First-principles data

With r2SCAN, we obtain for Y6TaO12 in R-3 a maximum local moment m_max of 0.16 Bohr magnetons, a spontaneous magnetization of 0.05 T, an unsigned degree of spin polarisation at E_F of 100 % and a lowest energy among non-FM spin configurations, referenced to FM of 15 meV per magnetic atom.
Calculations on ordered MnSb0.25As0.75 in P-6m2, #187 with r2SCAN+rVV10 yield a maximum local moment m_max of 3.73 Bohr magnetons, a spontaneous magnetization of 1.17 T, an unsigned degree of spin polarisation at E_F of 5 % and a lowest energy among non-FM spin configurations, referenced to FM of 35 meV per magnetic atom.
Calculations on Sr3Fe3TaSi2O14 in P321 with HSE06 (remark: the magnetic order is undecided) yield a maximum local moment m_max of 3.85 Bohr magnetons, a spontaneous magnetization of 0.19 T and a lowest energy among non-FM spin configurations, referenced to FM of -18 meV per magnetic atom.
Calculations on U2Al in C2/m, #12 with r2SCAN yield a maximum local moment m_max of 0.39 Bohr magnetons, a spontaneous magnetization of 0.00 T, an unsigned degree of spin polarisation at E_F of 0.00 % and a lowest energy among non-FM spin configurations, referenced to FM of -6 meV per magnetic atom.
Calculations on LuNi5 in P6/mmm, #191 with r2SCAN yield a maximum local moment m_max of 0.52 Bohr magnetons, a spontaneous magnetization of 0.29 T, an unsigned degree of spin polarisation at E_F of 52 % and a lowest energy among non-FM spin configurations, referenced to FM of 26 meV per magnetic atom.
Calculations on Ca7Ce8Re8CdH48 in F-43m, #216 with r2SCAN+U (remark: the magnetic order is undecided) yield a maximum local moment m_max of 0.96 Bohr magnetons, a spontaneous magnetization of 0.12 T and a lowest energy among non-FM spin configurations, referenced to FM of 0.0 meV per magnetic atom.
Calculations on LiMnSiO4 in Cmcm, #63 with r2SCAN yield a maximum local moment m_max of 3.25 Bohr magnetons, a spontaneous magnetization of 0.00 T and a lowest energy among non-FM spin configurations, referenced to FM of -3 meV per magnetic atom.
Calculations on TiGe64 in P-43m, #215 with r2SCAN yield a maximum local moment m_max of 1.40 Bohr magnetons, a spontaneous magnetization of 0.02 T, an unsigned degree of spin polarisation at E_F of 19 % and a lowest energy among non-FM spin configurations, referenced to FM of 9 meV per magnetic atom.